First-principles data

Carbon diffusing interstitially in molybdenum phosphide (MoP) (P6̄m2) was studied in PBEsol on rescaled r2SCAN geometries (remark: not checked against measurements), where its migration barrier for 3D diffusion without ZPE correction equals 1.95 eV and its E_m for 3D diffusion (incl. r2SCAN ZPE) equals 1.95 eV.